Simulation summary

At the r²SCAN+rVV10 level, CaHfTeO6 in P312, No. 149 shows a net magnetic moment of 0.00 μB/atom.

At the r²SCAN+rVV10 level, Hf15Ti4C16As4 in P-3m1, No. 164 shows a net magnetic moment of 0.00 μB/atom.

At the HSEsol level, Zn5Te4S in Imm2, No. 44 shows a net magnetic moment of 0.00 μB/atom.

According to r2SCAN, LaCeO2 in R-3m has a net magnetic moment of 0.00 μB/atom.

According to r2SCAN, Ca3Cu2 in R-3, No. 148 has a net magnetic moment of 0.00 μB/atom.

At the PBEsol level, rhodium monotelluride in P-3m1, No. 164 shows a net magnetic moment of 0.00 μB/atom.

At the r2SCAN level, Hf2GaAl in C2/m, No. 12 shows a net magnetic moment of 0.00 μB/atom.

According to r²SCAN+rVV10, phosphorus trichloride in Pnma, No. 62 has a net magnetic moment of 0.00 μB/atom.

According to HSE06, Sr4Ga6O12(O2) in R3m has a net magnetic moment of 0.00 μB/atom.

At the r2SCAN level, Zn7Mo16TcO56 in P1 (remark: the magnetic order is undecided) shows a net magnetic moment of 0.04 μB/atom.

At the r2SCAN level, Ta3V2BeSi3 in P63/mcm, No. 193 shows a net magnetic moment of 0.00 μB/atom.

At the r2SCAN level, TaNbN2 in Pmm2, No. 25 shows a net magnetic moment of 0.00 μB/atom.